First-principles data

| crystal | system | method | remark | result |
|---|---|---|---|---|
| CH3C(O)CHC(CH2)O on Al/Ru-terminated RuAl(110) | - | rev-vdW-DF2 | - | net Bader charge of the adsorbate -1.87 e; work function change upon adsorption at one adsorbate per 1.01 nm² -0.56 eV; upper end of the adsorbate's harmonic vibrational spectrum 3072 cm-1 |
| In-Zn-O in the amorphous phase (In:Zn at. ratio 5:1) | In atom (bonded to 5 O; to 6 O without the defect; 2.63 Å from the defect) at an O vacancy (charge +2; the missing O was bonded to 3 In; nearest metals In at 2.5 Å, In at 2.6 Å, In at 2.6 Å, In at 3.4 Å and In at 3.4 Å) | LAK on r2SCAN geometries | such values missed their lab check, which had only other elements; a learned potential made the glass | ¹¹⁵In nuclear quadrupole coupling constant (C_Q) 375 MHz |
| β-Si3N4(0001) functionalized with 6.0 NH2 and 6.0 NH per square nanometer | reaction Si-N-H* + AlMe3 → Si-N-AlMe2* + CH4 (next cycle's ligand exchange; following N-H* + SiCl4 → N-SiCl3* + HCl and then N-SiCl3* + NH3 → N-SiCl2(NH2)* + HCl and then N-SiCl2(NH2)* + NH3 → N-SiCl(NH2)2* + HCl and then N-SiCl(NH2)2* + NH3 → N-Si(NH2)3* + HCl; the grafted Si is bonded to one NH of the surface), 1.50 nm² cell | transition-state theory on HSE06-D3(BJ)//r2SCAN+rVV10 with a ωB97M-V cluster correction | r2SCAN+rVV10 missed its lab check on barriers | log10(r/s⁻¹) per free site from the gas at 1 Torr and 400 °C 0.7; base-10 logarithm of the forward reaction rate constant (s⁻¹) from the adsorbed complex at 100 °C -5.9; base-10 logarithm of the forward reaction rate constant (s⁻¹) from the adsorbed complex at 200 °C -2.2; base-10 logarithm of the forward reaction rate constant (s⁻¹) from the adsorbed complex at 300 °C 0.2; base-10 logarithm of the forward reaction rate constant (s⁻¹) from the adsorbed complex at 400 °C 2.0 |
| fluorite CaF2 | La-for-Ca substitution, net spin 0 μB at charge +1 and 1 μB at charge 0 | HISS | from an extrapolated curve; such barriers missed their lab check, and real ones can be far lower | classical barrier for electron capture at charge state +1 (configuration-coordinate diagram) 0.04 eV; activation barrier for capture of an electron at charge +1, Marcus model 0.05 eV |
| diamond(111), with one H on each top C atom, after adsorbing 18.3 O per nm² | reaction 1/2 O2(g) → O(surface), 0.88 nm² cell | HSE06//r2SCAN+rVV10 | r2SCAN+rVV10 missed its lab check on metals | coverage-averaged reaction energy, 0 → this coverage -1.36 eV; average reaction energy from 9.1 per nm² to this coverage -1.01 eV |
| wurtzite CdSe (P63mc) with Al on 6.25% of the Cd sites (1.1×10²¹ cm⁻³) | periodic array of neutral dopants, at the undoped r2SCAN+rVV10 lattice | r2SCAN meta-GGA | the same calculation in HSE06 missed its lab check | spin–orbit coupling (SOC) correction to the optical mass for rigid-band filling of the pure host to the same electron density 0.0 % |
| α-Ga2O3 (R-3c) with a 6.25% Nb fraction on the Ga sublattice (2.6×10²¹ cm⁻³) | periodic array of neutral dopants, at the undoped r2SCAN lattice, no spin-orbit coupling | TASK on r2SCAN geometries | not checked against measurements | average majority-spin Nb d-level energy in the conduction band above the valence-band edge 5.43 eV; bottom of the majority-spin Nb d level in the conduction band, above the valence band edge 5.35 eV; top of the majority-spin Nb d level in the conduction band above the valence band edge 5.55 eV; majority-spin CB Nb d level occupation 0.0 %; localization on Nb of the majority-spin Nb d level in the CB 78 % |
| isolated Mg atom on F–Si(111) with one F bonded to every outermost Si atom | - | DFT (PBEsol) | the same calculation in r2SCAN+rVV10 missed its lab check on metal adatoms; an idealized termination | energy of adsorption from the free atom (negative for stable adsorption) -1.119 eV |
| surface reaction Si2H6(ads) → 2 SiH3(ads) on Mo(110) with 2.3 preadsorbed Cp ligands per nm² | 1.75 nm² cell | RPBE//rev-vdW-DF2 | not checked against measurements; an adsorbed state may be short-lived; it may split as it lands | reaction energy at infinite separation of the adsorbed species -3.34 eV |
| clean (-111) facet of m-ZrO2 | etch step *OH + *OH → *O + H2O(g) (H2O forming from OH and a neighbouring OH; once the site has reacted with 2 HCl), 1.33 nm² cell | transition-state theory on r2SCAN+rVV10 | not checked against measurements; the initial surface may have a lower form; the products lie above the transition state | log10 of the rate constant of the barrier-crossing step at 25 °C, with k in s⁻¹ -11.0; log10 of the rate constant of the barrier-crossing step at 250 °C, with k in s⁻¹ -0.6; log10 of the rate constant of the barrier-crossing step at 600 °C, with k in s⁻¹ 5.0 |
| substitutional S at an Al site of the coincidence interface joining Al-terminated θ-phase CuAl2(001) to Ta-terminated WC-structured TaN(0001) | one solute atom per 1.08 nm², matched at 3:15 surface cells, rotated by 15°, TaN strained by 0.1% and -3.7% | DFT (PBEsol) | the same calculation in r2SCAN missed its lab check; an idealized interface, with no sites tried inside the TaN; the conductor would break within itself first; the fracture surfaces are metastable | Rice-Wang change in work of separation per solute atom, solute on the TaN fracture surface (negative if embrittling) -2.96 eV |
| second transition state in the aqueous cleavage of the Si-O bond of SiF-O at a corner of the cube Si8O12, whose other corners bear H (a cluster model of SiO2) by HF2⁻ | 3 further explicit waters, etchant at 1 mol/L, associative path; at this point: Si-F forms and H transfer | B3LYP-D4/C-PCM | - | Si–O distance to the leaving group 1.755 Å; magnitude of the imaginary vibrational frequency 156 cm-1; d(Si–F) of the forming bond 2.203 Å; angle between the incoming and leaving groups at the reaction center 83 degrees |